Computed values

| compound | space group | case | method | result |
|---|---|---|---|---|
| CaLaRhPt | Amm2 | - | r²SCAN | average volume per atom 23.3 Å³ per atom |
| Zr6AlN | R-3 | - | mBEEF | average volume per atom 19.7 Å³ per atom |
| K4Br2IClF4 | Amm2 | - | DD-PBE0 | calculated minimum direct band gap 5.109 eV |
| In5AlP4Sb2 | P3m1 | +0.75% uniaxial strain parallel to [1-100] | r2SCAN+D3(BJ)-ATM+SOC | average volume per atom 27.5 Å³ per atom |